First-principles data

Within r2SCAN, Ti2SeS [#187] (superlattice with a 1 + 1 repeat) is found to have an electronic density of states near the Fermi level (within about 0.4 eV) of 0.304 states/eV per atom.
ZrScCu4Ag6 [#25] (superlattice with a 1 + 1 repeat) was studied in r2SCAN, where its electronic density of states near the Fermi level (within about 0.4 eV) equals 0.480 states/eV per atom.
Within BEEF-vdW, WPd4 [#87] is found to have an electronic density of states near the Fermi level (within about 0.4 eV) of 0.725 states/eV per atom.
Within TASK, La2Y2Mg2AlGa [#99] (superlattice with a 1 + 1 repeat) is found to have an electronic density of states near the Fermi level (within about 0.4 eV) of 0.546 states/eV per atom.
Within vdW-DF3-opt2, ZrGe2 [#63] is found to have an electronic density of states near the Fermi level (within about 0.4 eV) of 0.296 states/eV per atom.
Within PBEsol, VW2Si3C6 [#156] is found to have an electronic density of states near the Fermi level (within about 0.4 eV) of 0.411 states/eV per atom.
Within rev-vdW-DF2, Sn2Zn2TeSSe2 [#156] (superlattice with a 2 + 2 repeat) is found to have an electronic density of states near the Fermi level (within about 0.4 eV) of 0.112 states/eV per atom.
Nb5RuSi2 [#115] was studied in HSE06, where its electronic density of states near the Fermi level (within about 0.4 eV) equals 0.365 states/eV per atom.
La2Y2GePTe2 [Cmmm] (1 + 1 superlattice) was studied in optB88-vdW, where its electronic density of states near the Fermi level (within about 0.4 eV) equals 0.297 states/eV per atom.
Within r2SCAN, HfTiCu3 [#11] (superlattice with a 2 + 2 repeat) is found to have an electronic density of states near the Fermi level (within about 0.4 eV) of 0.412 states/eV per atom, a spin polarization near E_F of 5.57 % and a largest atomic spin magnetic moment of 0.408 Bohr magnetons.
Within WC, GdAlGa [#191] (superlattice with a 1 + 1 repeat) is found to have an electronic density of states near the Fermi level (within about 0.4 eV) of 0.601 states/eV per atom, a spin polarization near E_F of -35.76 % and a largest atomic spin magnetic moment of 7.005 Bohr magnetons.
Within r2SCAN, NiSiGe [#123] (superlattice with a 2 + 2 repeat) is found to have an electronic density of states near the Fermi level (within about 0.4 eV) of 0.290 states/eV per atom, a polycrystalline shear modulus in the Voigt-Reuss-Hill approximation of 42.86 GPa, a Young's modulus E in the Hill approximation of 116.5 GPa, an isotropic Poisson ratio (VRH) of 0.359, a longitudinal wave speed c_L in a polycrystal of 5.593 km/s and a transverse wave speed c_T in a polycrystalline solid of 2.624 km/s.
PtAuIn3 [#10] (superlattice with a 1 + 1 repeat) was studied in HSE06, where its electronic density of states near the Fermi level (within about 0.4 eV) equals 0.239 states/eV per atom.
Ca6Mg2CN [P4/mmm] (2 + 2 superlattice) was studied in PBEsol, where its electronic density of states near the Fermi level (within about 0.4 eV) equals 0.842 states/eV per atom.
Within r2SCAN, Sr2Al2Sn3 [#12] is found to have an electronic density of states near the Fermi level (within about 0.4 eV) of 0.387 states/eV per atom.
Within LDA, Li2Cd2Ag [#83] (superlattice with a 1 + 1 repeat) is found to have an electronic density of states near the Fermi level (within about 0.4 eV) of 0.317 states/eV per atom.
Ta3Ni2 [#139] was studied in MS-PBEl, where its electronic density of states near the Fermi level (within about 0.4 eV) equals 0.782 states/eV per atom.
orthorhombic RhGe was studied in r2SCAN, where its electronic density of states near the Fermi level (within about 0.4 eV) equals 0.446 states/eV per atom.
PdPtSe4 [Pca21] (2 + 2 superlattice) was studied in LDA, where its electronic density of states near the Fermi level (within about 0.4 eV) equals 0.588 states/eV per atom.
Within r2SCAN, Mg2CrMoN4 [#187] (superlattice with a 1 + 1 repeat) is found to have an electronic density of states near the Fermi level (within about 0.4 eV) of 0.090 states/eV per atom.
Within LDA, PdPtZn2O4 [R-3m] (2 + 2 superlattice) is found to have an electronic density of states near the Fermi level (within about 0.4 eV) of 0.614 states/eV per atom.
Ir3Si2 [#164] was studied in PBEsol, where its electronic density of states near the Fermi level (within about 0.4 eV) equals 0.218 states/eV per atom.
1T-PdTe2 was studied in r2SCAN+D3(BJ), where its electronic density of states near the Fermi level (within about 0.4 eV) equals 0.470 states/eV per atom, its polycrystalline shear modulus in the Voigt-Reuss-Hill approximation equals 28.55 GPa, its Young's modulus E in the Hill approximation equals 74.43 GPa, its C11 equals 127.7 GPa, its C12 equals 49.86 GPa and its C13 equals 41.15 GPa.
Within LDA, Au4CuIn [#65] is found to have an electronic density of states near the Fermi level (within about 0.4 eV) of 0.294 states/eV per atom.